{"compound": "C9H10P2", "space_group": "P2_1", "method": "rVV10", "calculated minimum vertical band gap [eV]": 2.987}
{"compound": "Co4 Ir1 Zr1", "space_group": "F-43m", "system": "ε_[001] = +1%, uniaxial", "method": "PBEsol+DMFT", "largest long-lived d-shell local moment in the paramagnetic state [Bohr magnetons]": 0.669, "largest instantaneous d-shell moment m_inst [Bohr magnetons]": 1.561, "effective mass enhancement": 1.911}
{"compound": "F6 Nb1 V1", "space_group": "I4/mmm", "system": "ε_biax = +1% in the (110) plane", "method": "PBEsol", "cell parameter a [angstrom]": 5.671, "c lattice constant [angstrom]": 8.008, "density [g/cc]": 3.325, "average distance from each atom to its closest neighbor [angstrom]": 1.996, "min. Nb–1NN distance [angstrom]": 1.990, "first-shell Nb bond distance (max.) [angstrom]": 2.010}
{"compound": "C22H18O2", "space_group": "P-1", "system": "at a pressure of 1 GPa", "method": "HSE06+D3(BJ)", "remark": "doubtful: the cell isn't fully relaxed", "calculated minimum vertical band gap [eV]": 3.176, "harmonic mean of the directional hole effective masses [m_0]": 3.458}
{"compound": "LiCrS2", "space_group": "P-3m1", "method": "WC", "remark": "not the ground state", "net spin moment [μB per atom]": 0.75}
{"compound": "Fe5Si", "space_group": "P-3m1", "system": "+1% biaxial strain in the (0001) plane", "method": "WC", "average DOS within approximately ±0.2 eV of the Fermi level [states/eV per atom]": 0.739, "spin polarization P close to the Fermi level [%]": -23.61, "maximum site-projected spin moment [Bohr magnetons]": 2.378, "E_strain [meV atom⁻¹]": 2.930, "mean biaxial stress (tension positive) [GPa]": 4.570}
{"compound": "C5 Fe1 O5", "space_group": "C2/c", "system": "ε_biax = +1% in the (001) plane", "method": "PET-OMat-S+D3(BJ) (machine-learned potential)", "E_strain [meV atom⁻¹]": 0.135, "mean biaxial stress (tension positive) [GPa]": 0.133}
{"compound": "Ga2 N4 Sn1 Zn1", "space_group": "Pm", "method": "AFQMC", "energy of cohesion [eV per atom]": 4.123}
{"compound": "Hg3 Mn1 Se4", "space_group": "P-43m", "system": "ε_biax = -0.5% in the (111) plane", "method": "AM05+SOC", "net spin moment [μB per atom]": 0.62}
{"compound": "Ba3 In2 O6", "space_group": "I4/mmm", "system": "-2.4% (001) biaxial strain, out-of-plane dimension fixed", "method": "r2SCAN", "onset of the high-absorption region (α ≥ 10/μm) [eV]": 4.275, "589 nm refractive index": 2.210, "extinction coefficient κ (λ = 589 nm)": 0.004, "193 nm refractive index": 2.394, "extinction coefficient κ (λ = 193 nm)": 0.721}
{"compound": "La7 O12 Y1", "space_group": "Pm", "system": "ε_biax = +0.8% in the (001) plane", "method": "PET-OMat-S (machine-learned potential)", "E_strain [meV atom⁻¹]": 1.105, "mean biaxial stress (tension positive) [GPa]": 1.390}
{"compound": "Ni1 Si2 Sr1", "space_group": "Cmcm", "method": "SevenNet-l3i5 (machine-learned potential)", "volume [Å³ per atom]": 18.5}
{"compound": "ordered In0.5Al0.5BSb2", "space_group": "I-42m", "method": "r2SCAN", "elastic constant C44 [GPa]": 50.00, "polycrystalline Poisson's ratio ν (Hill average)": 0.245, "Vickers hardness (empirical model) [GPa]": 6.200, "speed of sound (longitudinal, polycrystalline) [km/s]": 4.723, "polycrystalline shear wave velocity [km/s]": 2.744, "Debye temperature from elastic wave velocities [K]": 311.0}
{"compound": "V2OF5", "space_group": "C2", "method": "SevenNet-l3i5 (machine-learned potential)", "volume [Å³ per atom]": 13.8}
{"compound": "Au1 V1", "space_group": "Pm-3m", "method": "PBEsol+SOC", "maximum site-projected spin moment [Bohr magnetons]": 1.962, "maximum magnitude of the site-projected orbital moment [Bohr magnetons]": 0.015}
{"compound": "Pb3 Se1 Te2", "space_group": "Cmmm", "system": "at a pressure of 2 GPa", "method": "GFN1-xTB (tight binding)", "volume [Å³ per atom]": 24.1}